collision-limit rate theory on PW6B95-D3(BJ)//ωB97X-D3(BJ) predicts that the gas-phase ligand-exchange reaction ZrCl4 + Al(C2H5)3 → Zr(C2H5)Cl3 + Al(C2H5)2Cl (remark: not checked against measurements; no saddle was found, and the real rate may be far lower) has an upper bound on log10 k_HPL at 100 °C (k in cm³/molecule/s) of -9.7, an upper bound on log10 k_HPL at 200 °C (k in cm³/molecule/s) of -9.6, an upper bound on log10 k_HPL at 300 °C (k in cm³/molecule/s) of -9.5 and an upper bound on log10 k_HPL at 400 °C (k in cm³/molecule/s) of -9.5.

PBEsol on HSE06 geometries predicts that an oxygen–vacancy defect pair (O_As–v_Ga) in ZB gallium(III) arsenide (charge 0, spin 1, about Cs symmetry, nucleus: As with 3 Ga at 2.44 to 2.47 Å, 3.61 Å from the atom with the most spin) (remark: the isotropic part lacks core polarization; in a test radical the isotropic part was over 25% off the all-electron value) has an A_iso(⁷⁵As) of 153 MHz and a b(⁷⁵As) (anisotropic hf term, A∥ = a + 2b) of 31.0 MHz.

r²SCAN gives O at 8 atoms per nm² sandwiched by CsCl-type RhAl(110) on either side (stacking from bottom to top, close-packed rows parallel) (remark: this method missed its lab check; an idealized interface; the parted faces rebuild; a lower structure may exist) a smallest work of separation among the possible fracture planes of 2.38 J m⁻².

ωB97M-V//ωB97X-D3(BJ) predicts that gaseous GeH2(OH2) (name: aquadihydridogermanium) has a Ge(4p) character of the attached electron's orbital after anion fragmentation of 100 % and an RMS orbital radius r_rms of the additional electron in the fragmented negative ion of 2.0 angstrom.

PBEsol on r²SCAN geometries gives W-site B in amorphous WN (averaged over the different sites) (remark: not checked against measurements; a learned potential made the glass; only 2 sites gave a value; sites were chosen for an easy hop of the host's atom) an activation barrier for a jump into an adjacent vacant W site of 0.96 eV.

ωB97M-V/SMD//B3LYP-D4 gives the second transition state in the aqueous cleavage of the Si-O bond of Si(OH)2F-OSiH3 (a cluster model of SiO2) by F⁻ with NH4⁺ (3 further explicit waters, etchant at 1 mol/L, its parts already together, associative path; at this point: Si-O breaks) a Si-O Wiberg bond order (bond to the leaving group) of 0.14, an intrinsic atomic orbital (IAO) charge on the Si center of 2.01 e and an intrinsic atomic orbital (IAO) charge of the departing oxygen of -1.03 e.

B2GP-PLYP-D3(BJ)//ωB97X-D3(BJ) predicts that the gas-phase dissociation BEtCl2 → BCl2 + C2H5 (remark: not checked against measurements) has a bond cleavage energy at 0 K of 4.31 eV.

B3LYP-D4/C-PCM with no outer waters gives aqueous [SbF3(OH)]⁻ (seesaw, singlet) a minimum Sb–F bond length of 2.011 angstrom, a longest Sb–F bond of 2.126 angstrom and a d(Sb–OH) of 2.015 angstrom.